According to r²SCAN+rVV10, the reaction MoF6 → MoF5* + F* (dissociative adsorption) on clean Cu(111) (surface cell area 0.88 nm²) (remark: its electronic state is in doubt) has a Bader charge of the reacting Mo atom at the transition state of 2.41 e and a Bader charge of the reacting F atom at the transition state of -0.71 e.